Calculated properties

Task: estimate the r2SCAN+rVV10, against HSE06's band edges result for Zr on Pa's site in PaOI3 (Pnma).
Answer: defect's deepest level, from the nearer band edge 0.68 eV and dopant acceptor level above the valence-band top 0.68 eV

Task: estimate the an estimate of Ce³⁺'s light (r2SCAN+U ΔSCF and a learned potential's force constants, scaled to measurement) result for Ba$_{2}$CaGa$_{2}$N$_{4}$ (Pnna, orthorhombic).
Answer: estimated energy of Ce³⁺'s 5d-4f emission 2.09 eV

Q: What does r²SCAN give for the (107) facet of TiCr$_{2}$ (I4/mmm, tetragonal)?
A: The work function is 3.81 eV.

Task: estimate the r2SCAN+rVV10 result for HgBe$_{3}$Te$_{4}$ (P6$_{3}$mc, hexagonal).
Answer: energy above competing phases 40 meV/atom